{"compound": "Ga8PtLa2", "space_group": "P4/mmm, tetragonal", "method": "DFT (r2SCAN)", "modulus of elasticity in shear [GPa]": 42.9, "elastic modulus [GPa]": 108, "Poisson ratio (ν)": 0.26, "ρ [g/cm³]": 7.56, "K [GPa]": 75.7, "A^U": 0.14}
{"compound": "C16H16N2O2Pd", "space_group": "P21/c, monoclinic", "method": "r2SCAN+rVV10", "enthalpy of formation [eV per atom]": -0.1}
{"compound": "NaGe2VO6", "space_group": "C2/c, monoclinic", "method": "r2SCAN+U", "elastic stiffness C46 [GPa]": 2.8}
{"compound": "Cs2PbMnCl6", "space_group": "Fm-3m", "method": "r2SCAN+U+rVV10 shifted to the HSE06 gap", "E_onset (direct absorption, α = 10/μm) [eV]": 4.72, "coefficient of direct absorption for 589 nm light [per μm]": 0.00, "ideal PCE at 0.5 μm absorber thickness (direct transitions only) [%]": 0.0}
{"compound": "CoZr2Si", "space_group": "Amm2, orthorhombic", "method": "DFT (r2SCAN)", "enthalpy of formation [eV per atom]": -0.6}
{"compound": "RuAmMgSrO6", "space_group": "Pc, monoclinic", "method": "DFT (r2SCAN)", "nearest-neighbour Ru–O distance [angstrom]": 1.94, "nearest-neighbour Mg–O distance [angstrom]": 2.04, "nearest-neighbour Am–O distance [angstrom]": 2.32, "nearest-neighbour Sr–O distance [angstrom]": 2.47}
{"compound": "Rb3PbPu3S8", "space_group": "R-3m", "method": "r2SCAN+rVV10", "calculated band gap in the semiconducting spin channel [eV]": 1.97}
{"compound": "SrY2Si2S8", "space_group": "Cc", "method": "DFT (r2SCAN)", "energy above the convex hull [meV/atom]": 0.0, "cohesive energy of the solid [eV per atom]": 5.00, "ρ [g/cm³]": 3.20}
{"compound": "Zr4AsP2", "space_group": "Cmcm, orthorhombic", "method": "DFT (r2SCAN)", "nearest-neighbour Zr–P distance [angstrom]": 2.50, "nearest-neighbour Zr–As distance [angstrom]": 2.71}
{"compound": "Ti6C3ON2", "space_group": "C2/m, monoclinic", "method": "DFT (r2SCAN)", "volume-normalised absorption cross-section of a small spherical particle in water over 400–700 nm [μm²/μm³]": 19, "volume-normalised absorption cross-section of a small spherical particle in water over 700–1350 nm [μm²/μm³]": 9.6}
{"compound": "SrRbH2F", "space_group": "P4/mmm, tetragonal", "method": "DFT (r2SCAN)", "4p-projected electron count per Rb site in the occupied bands": 6.0, "occupied Rb 4p band center relative to the valence band maximum [eV]": -10.60, "1s-projected electron count per H site in the occupied bands": 1.6, "occupied H 1s band center relative to the valence band maximum [eV]": -0.65, "2p-projected electron count per F site in the occupied bands": 5.8, "occupied F 2p band center relative to the valence band maximum [eV]": -3.61}
{"compound": "Fe2Ni3Ir2", "space_group": "C2/m", "method": "DFT (r2SCAN)", "elastic stiffness C46 [GPa]": 0.2}
{"compound": "AlTiSc2N", "space_group": "P4/mmm, tetragonal", "method": "DFT (r2SCAN)", "Vzz at the N nucleus [×10²¹ V/m²]": -1.13, "(Vxx − Vyy)/Vzz at the N site": 0.00, "magnitude of e²qQ/h at the N site [MHz]": 0.559, "highest pure quadrupole resonance frequency of nitrogen [MHz]": 0.420}
{"compound": "Ga2Ag3La", "space_group": "C2/m, monoclinic", "method": "DFT (r2SCAN)", "5d-projected electron count per La site in the occupied bands": 2.1, "EF-referenced center of mass of the occupied La 5d partial DOS [eV]": -2.00, "4f-projected electron count per La site in the occupied bands": 0.1, "EF-referenced center of mass of the occupied La 4f partial DOS [eV]": -1.51, "4d-projected electron count per Ag site in the occupied bands": 9.8, "EF-referenced center of mass of the occupied Ag 4d partial DOS [eV]": -5.02}
{"compound": "Ge7Si25", "space_group": "P1, triclinic", "method": "DFT (r2SCAN)", "electron effective mass m* [mₑ]": 0.36}
{"compound": "CdBeTe2", "space_group": "I-42d", "method": "r2SCAN+rVV10 shifted to the HSE06 gap", "calculated absorption threshold measured from the band-gap energy [eV]": 0.07, "E_onset (direct absorption, α = 10/μm) [eV]": 3.46, "coefficient of direct absorption for 589 nm light [per μm]": 0.00, "ideal PCE at 0.5 μm absorber thickness (direct transitions only) [%]": 6.9}
{"compound": "CuGa2AsSe2", "space_group": "Cmc21", "method": "hybrid DFT (HSE06)", "calculated band gap [eV]": 0.9}
{"compound": "Tl3AtF2", "space_group": "P21/m, monoclinic", "method": "r2SCAN+rVV10", "enthalpy of formation [eV per atom]": -1.5}
{"compound": "LaIrGe", "space_group": "Pnma", "method": "DFT (r2SCAN)", "calculated energy gap including spin-orbit interaction [eV]": 0.00, "observed": "LaIrGe (tI12 (LaPtSi), I41md): band gap = 0 eV (a metal, no gap)"}
{"compound": "PbCa2GeCl8", "space_group": "P2/m, monoclinic", "method": "r2SCAN+rVV10", "electron effective mass along b [mₑ]": 0.35, "electron mass 10° off the c-axis [mₑ]": 1.0, "electron effective mass at 10° from the normal to the bc plane [mₑ]": 8.0}
{"compound": "C8H16CuN8Ni", "space_group": "P-1, triclinic", "method": "r2SCAN+rVV10", "magnetic moment per atom [μB per atom]": 0.0}
{"compound": "GdURu2", "space_group": "P4/mmm", "method": "DFT (r2SCAN)", "reflectance dip wavelength [nm]": 530, "minimum reflectance of the dip [%]": 52}
{"compound": "Sr2MnRh3As4", "space_group": "P-4m2", "method": "DFT (r2SCAN)", "Sr-4d N(EF) per eV per Sr atom": 0.31, "Mn-3d N(EF) per eV per Mn atom": 0.44, "Rh-4d N(EF) per eV per Rh atom": 0.76, "As-4s N(EF) per eV per As atom": 0.059, "As-4p N(EF) per eV per As atom": 0.39}
{"compound": "KPdF4", "space_group": "Cmcm", "method": "r2SCAN shifted to the HSE06 gap", "calculated absorption threshold measured from the band-gap energy [eV]": 0.70, "E_onset (direct absorption, α = 10/μm) [eV]": 2.46, "coefficient of direct absorption for 589 nm light [per μm]": 0.00, "ideal PCE at 0.5 μm absorber thickness (direct transitions only) [%]": 8.8}
{"compound": "NbRb2Br6", "space_group": "I4/mmm, tetragonal", "method": "r2SCAN+rVV10", "Vzz at the Rb nucleus [×10²¹ V/m²]": -0.78, "(Vxx − Vyy)/Vzz at the Rb site": 0.00, "magnitude of e²qQ/h at the Rb site [MHz]": 2.52, "highest pure quadrupole resonance frequency of rubidium [MHz]": 1.26, "Vzz at the Nb nucleus [×10²¹ V/m²]": 11.1, "(Vxx − Vyy)/Vzz at the Nb site": 0.00}
{"compound": "CeNaS2", "space_group": "R-3m, rhombohedral", "method": "DFT (r2SCAN)", "electron DOS mass mde [mₑ]": 8.3, "effective density of states in the conduction band at 300 K [cm^-3]": 6e+20, "energy separation to the next conduction band of the same spin [eV]": 0.00, "ΔE from CBM to opposite-spin CBM [eV]": 0.20, "effective mass of a hole (m*h) [mₑ]": 29, "mdh* [mₑ]": 22}
{"compound": "Al2PdFe", "space_group": "P4/mmm, tetragonal", "method": "DFT (r2SCAN)", "average iron spin moment with its induced spin polarisation included [Bohr magnetons]": 1.07}
{"compound": "C6H8Cl2O4Pb2", "space_group": "P21/c", "method": "r2SCAN+rVV10", "electron DOS mass mde [mₑ]": 1.9, "effective density of states in the conduction band at 300 K [cm^-3]": 6.4e+19, "energy of the next conduction band above the lowest one [eV]": 0.00, "effective mass of a hole (m*h) [mₑ]": 1.6, "mdh* [mₑ]": 3.4, "effective density of states for holes at T = 300 K [cm^-3]": 1.6e+20}
{"compound": "ZrHf6Sc2", "space_group": "C2/m, monoclinic", "method": "DFT (r2SCAN)", "Vzz at the Sc nucleus [×10²¹ V/m²]": -2.58, "(Vxx − Vyy)/Vzz at the Sc site": 0.60, "magnitude of e²qQ/h at the Sc site [MHz]": 13.7, "highest pure quadrupole resonance frequency of scandium [MHz]": 2.82, "Vzz at the Zr nucleus [×10²¹ V/m²]": 7.33, "(Vxx − Vyy)/Vzz at the Zr site": 0.63}
{"compound": "IrNbTa6", "space_group": "Cmmm, orthorhombic", "method": "DFT (r2SCAN)", "ε2^inter(0.5 eV)": 97, "ε2^inter(0.75 eV)": 38, "ε2^inter(1 eV)": 39, "ε2^inter(1.25 eV)": 42, "ε2^inter(1.5 eV)": 35, "ε2^inter(2 eV)": 24}
{"compound": "Ga3ZnON3", "space_group": "P1, triclinic", "method": "DFT (r2SCAN)", "2p-projected electron count per O site in the occupied bands": 5.1, "occupied O 2p band center relative to the valence band maximum [eV]": -4.19, "2p-projected electron count per N site in the occupied bands": 4.4, "occupied N 2p band center relative to the valence band maximum [eV]": -2.80}
{"compound": "Pt7Rh5", "space_group": "C2/m, monoclinic", "method": "DFT (r2SCAN)", "DOS at EF with SOC [per eV per atom]": 1.51, "cohesive energy including spin-orbit coupling [eV per atom]": 5.22}